Calculated properties

1. ruthenium (0001) surface with an ordered (2×2) oxygen adlayer in hcp hollows at 1/4 monolayer coverage, inhibitor layer of butanethiol (bound by BuSH → C4H9S* + ½ H2), inhibitor coverage 0.6 nm⁻² (molecules), 1.76 nm² cell: r2SCAN+rVV10 surface coverage θ from the molecules' van der Waals radii 0.19, maximum pinhole diameter 9.9 Å, mean height of the topmost atoms of the molecules above the surface 3.6 Å